Computed values

compound & case & theory & remark & result \\
\hline
a bilayer of GaSe-type In2SeTe (Se-In-In-Te from the bottom) in AbbA CaaC stacking & sites lettered from the bottom, anions in capitals & rev-vdW-DF2 & not checked against measurements; sensitive to the choice of valence shells & energy relative to AbbA BccB stacking 6.65 meV per unit cell; interlayer spacing between the facing atomic planes 3.144 Å \\
a bilayer of GaSe-type GaInS2 (S-Ga-In-S from the bottom) on GaSe in AbbA CaaC stacking & sites lettered from the bottom, anions in capitals, strained to a common lattice & HSE06-D3(BJ) on r²SCAN+rVV10 geometries & not checked against measurements; sensitive to the layer spacing, which this method didn't relax & energy relative to AbbA BccB stacking 0.97 meV per unit cell \\
a parallel bilayer of GaSe-type AlS on GaS with its upper layer shifted 1/6 of the cell's long diagonal from AbbA AbbA stacking & sites lettered from the bottom, anions in capitals, strained to a common lattice, AbbA BccB is at 1/3 & r²SCAN+rVV10 & not checked against measurements & energy relative to AbbA BccB stacking 36.54 meV per unit cell; interlayer spacing between the facing atomic planes 3.571 Å; electrostatic potential step (vacuum above minus below) 15.9 mV \\